Simulation summary

Formula; Symmetry; System; Functional; Remark; Result
CuYO3; R-3c, No. 167; +0.8% biaxial strain in the (0001) plane; r²SCAN; -; calculated band gap 0.00 eV
AlScMgTe4; I-4, No. 82; -; GGA-PBEsol; -; electron effective mass 0.50 electron masses
Ca2SrBaAs2O; I4mm, No. 107; -; HSE; -; "calculated smallest direct gap 1.464 eV; hole mass (harmonic mean over directions) 0.320 m_e"
TaCdNO2; P4mm, No. 99; -; r²SCAN; -; electron effective mass 0.33 electron masses
CoPdPtFe; I-4m2, No. 119; -; SevenNet-l3i5 (machine-learned potential); -; lowest optical phonon at the zone centre (negative if imaginary) -105.9 cm⁻¹
Cu3V; P63/mmc, No. 194; -; r²SCAN; not the ground state; "density of states within about 0.2 eV of the Fermi level 0.873 states/eV per atom; spin polarisation near the Fermi level 41.58 %; largest spin moment on one atom 2.039 μB; energy relative to the P4/mmm structure 100.0 meV/atom"
erbium phosphide; Fm-3m, No. 225; +2.4% biaxial strain in the (110) plane; PET-OMat-S (machine-learned potential); not the ground state; volume 22.9 Å³ per atom
TaZr4C4; I4/m, No. 87; -; DFT-LDA; -; density of states within about 0.2 eV of the Fermi level 0.476 states/eV per atom
PbGe2SSe2; Imm2; -; HSE; -; calculated smallest direct gap 0.728 eV
In4SnS4; Pa-3; -; HSE; -; volume 27.6 Å³ per atom
Ni7Fe5; C2/m, No. 12; -; GGA-PBEsol; -; "lattice constant a 10.52 Å; lattice constant b 3.471 Å; lattice constant c 7.087 Å; density 8.860 g/cm³; mean distance to the nearest neighbour 2.447 Å; β of the conventional cell 90.60 °"
Al2Ga2N3P; Cm, No. 8; +2% uniaxial strain along [001]; MS2; -; density of states within about 0.2 eV of the Fermi level 0.034 states/eV per atom